Computed values

thermal ALD of Pt on Pt(111) from Pt(acac)2, then NH3, then H2, doses: 10 Pa for 2 s then 100 Pa for 10 s then 100 Pa for 10 s, with 5 s purges, acac: acetylacetonate by a mean-field microkinetic model on RPBE//rev-vdW-DF2 (worse than guessing on published processes) (remark: this model missed its lab check; the model has no sink for the precursor's carbon, so any that stays limits growth; no growth of Pt; that may be false, as this functional puts deposition too far uphill) → net Pt gain per ALD cycle at a substrate temperature of 100 °C 0.00 atoms/nm², net Pt gain per ALD cycle at a substrate temperature of 200 °C 0.00 atoms/nm², net Pt gain per ALD cycle at a substrate temperature of 300 °C 0.00 atoms/nm², net Pt gain per ALD cycle at a substrate temperature of 400 °C 0.00 atoms/nm²